| compound | symmetry | case | method | result |
|---|---|---|---|---|
| NbWGe2Si2 | Cm, no. 8 | ε_biax = -1% in the (001) plane | PBEsol | longest Nb–neighbour distance in the first coordination sphere 2.743 Å; lattice strain perpendicular to the (001) planes 0.679 % |
| HfTi2NbN4 | Pmm2, no. 25 | external pressure of 6 GPa | PBE | longest Nb–neighbour distance in the first coordination sphere 2.258 Å; relative change in volume ΔV/V0 -2.083 % |
| monoclinic AlNbO4 | - | -2.4% strain applied along the [100] axis | PBEsol | longest Nb–neighbour distance in the first coordination sphere 2.309 Å; strain averaged over the two transverse directions 0.695 % |
| Nb3W3C5 | Cm, no. 8 | ε_biax = -0.8% in the (001) plane | r2SCAN | longest Nb–neighbour distance in the first coordination sphere 2.267 Å; lattice strain perpendicular to the (001) planes 0.632 % |